| Crystal | System | Method | Remark | Result |
|---|---|---|---|---|
| hydroxylated (101) face of α-cristobalite (SiO$_2$) bearing 4.9 Q³ silanols per nm² | etch step (*O)3Si(OCH3) + HCl(g) → (*O)2SiCl(OCH3) + *OH (HCl breaking the Si-O back bond), 1.63 nm² surface cell | HSE06-D3(BJ)//r2SCAN+rVV10 | - | calculated thin-slab bandgap (before the etch step, surface states included) 7.31 eV; vacuum-aligned HOMO level of the starting slab -8.57 eV; E$_{LUMO}$ (slab, before reaction, vs. vacuum) -1.26 eV; calculated E$_g$ of the thin slab at the TS, surface states included 6.74 eV; calculated E$_g$ of the thin slab with adsorbed products, surface states included 7.03 eV |
| Si0.5Ge0.5(100)-(2×1), with one Cl on each dimer atom | etch step (*Si)GeCl3 → *SiCl + GeCl2(g) (GeCl2 leaving; once the site has reacted with 2 HCl), at the Ge that starts bonded to Cl at 2.15, Cl at 2.16, Cl at 2.16 and Si at 2.45 Å, whose 2.16 Å bond breaks, whose 2.45 Å bond breaks, 1.22 nm² cell | HSE06-D3(BJ)//r2SCAN+rVV10 | includes the strain of a crowded layer; its k-points omit Γ, so the gap may be too wide; one random arrangement of the alloy | calculated thin-slab bandgap (before the etch step, surface states included) 2.05 eV; vacuum-aligned HOMO level of the starting slab -6.65 eV; E$_{LUMO}$ (slab, before reaction, vs. vacuum) -4.60 eV; calculated E$_g$ of the thin slab at the TS, surface states included 1.81 eV |
| Si(110), with one F on each top Si atom | etch step (*Si)(*SiF)SiF2 + H(g) → (*Si)SiHF2 + *SiF• (H• breaking the Si-Si chain bond; once the site has reacted with 1 F2), 1.25 nm² cell | HSE06-D3(BJ)//r2SCAN+rVV10 | its k-points omit Γ, so the gap may be too wide | calculated thin-slab bandgap (before the etch step, surface states included) 2.45 eV; vacuum-aligned HOMO level of the starting slab -7.45 eV; E$_{LUMO}$ (slab, before reaction, vs. vacuum) -4.99 eV; calculated E$_g$ of the thin slab with adsorbed products, surface states included 1.40 eV |
| β-Si$_3$N$_4$(0001) with 6.0 × 10¹⁴ F/cm² and 6.0 × 10¹⁴ NH/cm² | etch step (*N)2(*NH)SiF + HF(g) + HF(g) → (*N)2SiF2···*NH2 + HF(g) (HF adding across the Si-N back bond (to *NH), with a second HF as the proton's relay), 1.50 nm² surface cell | HSE06-D3(BJ)//r2SCAN+rVV10 | one edge is a state of the slab's back | calculated thin-slab bandgap (before the etch step, surface states included) 4.98 eV; vacuum-aligned HOMO level of the starting slab -6.93 eV; E$_{LUMO}$ (slab, before reaction, vs. vacuum) -1.95 eV; calculated E$_g$ of the thin slab at the TS, surface states included 4.97 eV; calculated electronic gap of the thin product slab (surface states included, no gas-phase products present) 5.00 eV; slab HOMO energy vs. vacuum after reaction, with any gas-phase product removed -7.13 eV |
| bare MgO(100) | etch step *OH + *OH → *O + H2O(g) (H2O forming from OH and a neighbouring OH; once the site has reacted with 2 HBr), 1.41 nm² cell | r2SCAN+rVV10 | the initial surface may have a lower form | calculated thin-slab bandgap (before the etch step, surface states included) 3.78 eV |
| clean Si(001)-2×1, with its top layer of Ge | reaction Te (adatom) + Ge (top layer) → Te (top layer) + Ge (adatom) (incorporation of an adatom), 2.36 nm² supercell | HSE06-D3(BJ)//r2SCAN+rVV10 | includes a rearrangement of the surface; its k-points omit Γ, so the gap may be too wide | calculated gap of the thin slab with its surface states (with Te in the top layer, and the Ge atom that it displaced as an adatom nearby) 1.09 eV; highest occupied level of the slab (with Te in the top layer, and the Ge atom that it displaced as an adatom nearby, relative to vacuum) -5.28 eV; lowest unoccupied level of the slab (with Te in the top layer, and the Ge atom that it displaced as an adatom nearby, relative to vacuum) -4.19 eV |
| Br-terminated Ge(100)-(2×1) (one Br per dimer atom) | etch step (*Ge)GeBr3 → *GeBr + GeBr2(g) (GeBr2 leaving; once the site has reacted with 2 Br2), 1.28 nm² surface cell | HSE06-D3(BJ)//r2SCAN+rVV10 | includes the strain of a crowded layer; its k-points omit Γ, so the gap may be too wide; may include the relief of strain in an etched pit; other bonds change too | calculated electronic gap of the thin product slab (surface states included, no gas-phase products present) 1.47 eV; slab HOMO energy vs. vacuum after reaction, with any gas-phase product removed -6.30 eV; vacuum-referenced energy of the slab's lowest unoccupied state after reaction and desorption of any volatile product -4.83 eV |
| F/H-terminated AlN(10-10) (one F per surface Al, one H per surface N) | etch step *AlF + *NH + HCl(g) → *AlF-Cl + *NH-H (HCl splitting its H-Cl bond over AlF and NH), 0.93 nm² surface cell | HSE06-D3(BJ)//r2SCAN+rVV10 | - | calculated thin-slab bandgap (before the etch step, surface states included) 6.05 eV; vacuum-aligned HOMO level of the starting slab -9.18 eV; E$_{LUMO}$ (slab, before reaction, vs. vacuum) -3.14 eV; calculated E$_g$ of the thin slab at the TS, surface states included 6.04 eV; calculated E$_g$ of the thin slab with adsorbed products, surface states included 6.03 eV |
| H-terminated 4H-SiC(0001) | neutral As atom on Si's site, 0.98 nm² supercell | r2SCAN+rVV10 | its k-points omit Γ, so the gap may be too wide | calculated gap of the thin slab with its surface states (with As in the top atomic layer, without that site's H) 3.07 eV |
| H-terminated 4H-SiC(0001) | reaction NH2(g) + H* → NH3(g) (abstraction by a radical) at a surface Si atom, 0.98 nm² supercell | HSE06-D3(BJ)//r2SCAN+rVV10 | its k-points omit Γ, so the gap may be too wide | calculated electronic gap of the thin slab model with its surface states prior to the reaction step 3.75 eV; vacuum-referenced highest occupied level of the unreacted slab -6.55 eV; pre-reaction slab LUMO (vs. vacuum) -2.79 eV; calculated thin-slab E$_g$ at the TS including surface states 3.34 eV; calculated final-state band gap E$_g$ of the thin slab (with surface states, without any gas-phase product) 2.21 eV; slab HOMO energy vs. vacuum after reaction (any gas-phase product removed) -5.59 eV |